{"compound": "monoclinic Ag₃In₂GaO₆", "space_group": "C2/m", "method": "DFT-HSE06", "mean distance from In to its 6 nearest neighbours [Å]": 2.173, "mean distance from Ga to its 6 nearest neighbours [Å]": 2.015}
{"compound": "Ag3InGa2O6", "space_group": "C2/m", "method": "DFT-HSE06", "mean distance from In to its 6 nearest neighbours [Å]": 2.161, "mean distance from Ga to its 6 nearest neighbours [Å]": 2.009}